First-principles data

Within rVV10, SSe<sub>3</sub>Te<sub>2</sub>Ti<sub>3</sub> in P3m1 is found to have a density of electronic states g(E) within roughly 0.2 eV on either side of the Fermi level of 0.430 states/eV per atom, a G<sub>VRH</sub> of 20.64 GPa, a VRH-averaged elastic modulus E of 51.88 GPa, a C11 of 94.77 GPa, a C12 of 26.00 GPa and a C13 of 15.17 GPa. AlGaHgSe<sub>4</sub> in I-4 was studied in HISS, where its calculated energy band gap equals 2.6 eV. Within HSE06, AgRu<sub>2</sub> in P6<sub>3</sub>/mmc is found to have an average volume per atom of 15 Å^3/atom. TiZr in P-3m1 (superlattice period 4 + 4) was studied in WC, where its density of electronic states g(E) within roughly 0.4 eV on either side of the Fermi level equals 1.337 states/eV per atom. Ga2PSb in P3m1 (-0.5% uniaxial strain along [1-100]) was studied in optB88-vdW, where its density of electronic states g(E) within roughly 0.2 eV on either side of the Fermi level equals 0.041 states/eV per atom. AlTa<sub>2</sub>W in P4<sub>2</sub>/mmc was studied in r²SCAN+SOC, where its ΔE<sub>f</sub> equals -0.1 eV/atom. Y2ZnGeN4 in I-4 was studied in PBEsol, where its C13 equals 125.9 GPa, its C33 equals 136.0 GPa, its C44 equals 66.60 GPa, its Poisson's ratio (Voigt–Reuss–Hill average) equals 0.385, its longitudinal wave speed c<sub>L</sub> in a polycrystal equals 5.780 km/s and its speed of sound (shear waves, polycrystal) equals 2.499 km/s. Within PBEsol, Si3P4 in P31c is found to have a ΔE<sub>f</sub> of 0.0 eV/atom. Within RPA@r²SCAN, Sc2S in P-3m1 is found to have a ΔE<sub>f</sub> of -1.4 eV/atom. BrCsI<sub>2</sub> in R-3m was studied in evGW0@r²SCAN, where its calculated energy band gap equals 3.9 eV. Within PBEsol+SOC, BeCdHgSe<sub>3</sub> in Imm2 is found to have a calculated E<sub>g</sub> (direct) of 0.286 eV. Within PBEsol, Hg<sub>2</sub>MgTe<sub>3</sub> in Imm2 is found to have a calculated E<sub>g</sub> (direct) of 0.197 eV. Within r2SCAN, In2AlN3 in I-4m2 (+1.5% biaxial strain in the (001) plane, other dimensions held) is found to have an E<sub>strain</sub> of 6.130 meV/atom and a direction-averaged in-plane stress σ<sub>ip</sub> (positive for tension) of 4.912 GPa. Y2ZnAl6 in C2/m was studied in r²SCAN+SOC, where its average volume per atom equals 19 Å^3/atom. Within r²SCAN+D4, Ga<sub>2</sub>S<sub>2</sub>Se<sub>2</sub>Zn in C2 is found to have a harmonic mean of the directional hole effective masses of 0.430 m_e and an E<sub>mix</sub> (ref. ZnGa<sub>2</sub>Se<sub>4</sub> and ZnGa<sub>2</sub>S<sub>4</sub>, both I-42m) of 4.191 meV/atom. CsRbYInO4 in P2/m was studied in r²SCAN+D3(BJ), where its harmonic mean of the directional hole effective masses equals 1.181 m_e. Within AM05, HgO<sub>2</sub>Zn in C2/c is found to have an average volume per atom of 13 Å^3/atom. Within PET-OMat-S (machine-learned potential), Pt<sub>2</sub>SiSnTi<sub>2</sub> in R3m is found to have a bulk modulus K of 147 GPa. AlCrF<sub>6</sub> in R-3 was studied in HSE06, where its calculated energy band gap equals 5.5 eV. Within r2SCAN, GeSi<sub>7</sub> in Cm (under biaxial strain of -0.8% in the (001) plane) is found to have an E<sub>strain</sub> of 1.645 meV/atom and a direction-averaged in-plane stress σ<sub>ip</sub> (positive for tension) of -1.627 GPa. CaGaTi in P4/nmm was studied in WC, where its density of electronic states g(E) within roughly 0.2 eV on either side of the Fermi level equals 0.863 states/eV per atom. Within r2SCAN, Br<sub>2</sub>I<sub>4</sub>Li<sub>5</sub>Na in Cmmm is found to have an electron effective mass of 0.33 m_e. Experimentally, unstrained SnS (Pnma) has a band gap of 1.06 eV (single crystal, 300 K, indirect, XPS and IPES). Within HSE06, α-tin monosulfide in Pnma (under biaxial strain of -2.4% in the (010) plane) is found to have a calculated energy band gap of 1.3 eV. BCTi<sub>2</sub> in Amm2 was studied in r2SCAN, where its density of electronic states g(E) within roughly 0.4 eV on either side of the Fermi level equals 0.354 states/eV per atom and its highest Gamma-point phonon wavenumber of the calculated cell equals 688.2 cm-1.